DFT results

| formula | symmetry | method | result |
|---|---|---|---|
| Nb₂O₅ | P2₁2₁2₁, #19 | r²SCAN | nearest neighbours (Nb–O) 1.79 Å |
| Cd3BeTe4 | I-42m | r2SCAN+rVV10 | nearest neighbours (Be–Te) 2.46 Å; nearest neighbours (Cd–Te) 2.81 Å |
| SrReO₄Cl | C2/m, #12 | r²SCAN | nearest neighbours (Re–O) 1.72 Å; nearest neighbours (Sr–O) 2.54 Å; nearest neighbours (Sr–Cl) 2.84 Å |
| GdSi | Pnma | r²SCAN | nearest neighbours (Si–Si) 2.48 Å; nearest neighbours (Gd–Si) 2.99 Å |
| BaB₂O₃(OH)₂ | P2/c, #13 | r²SCAN | nearest neighbours (H–O) 0.97 Å; nearest neighbours (B–O) 1.44 Å; nearest neighbours (Ba–O) 2.73 Å |
| K₄NiO₄ | P4₂/nmc, #137 | r2SCAN+U | nearest neighbours (Ni–O) 1.82 Å; nearest neighbours (K–O) 2.73 Å |
| MgSbO₂Cl | P2₁/m, #11 | r2SCAN+rVV10 | nearest neighbours (Sb–O) 2.00 Å; nearest neighbours (Mg–O) 2.07 Å; nearest neighbours (Mg–Cl) 2.42 Å |
| CaMg₆Ni₆ | Immm, #71 | r²SCAN | nearest neighbours (Ni–Ni) 2.55 Å; nearest neighbours (Mg–Ni) 2.60 Å; nearest neighbours (Ca–Mg) 2.91 Å |
| LaIn | Cmcm | r²SCAN | nearest neighbours (In–In) 3.06 Å; nearest neighbours (La–In) 3.31 Å |
| Pd₄AgAu₄ | I4/mmm, #139 | r²SCAN | nearest neighbours (Pd–Pd) 2.77 Å; nearest neighbours (Au–Au) 2.82 Å; nearest neighbours (Ag–Au) 2.86 Å |
| CaSc₂Ni₉ | R3̄m, #166 | r²SCAN | nearest neighbours (Ni–Ni) 2.40 Å; nearest neighbours (Sc–Ni) 2.76 Å; nearest neighbours (Ca–Ni) 2.80 Å |
| Ni₄Pt₅ | C2/m, #12 | r²SCAN | nearest neighbours (Ni–Pt) 2.62 Å |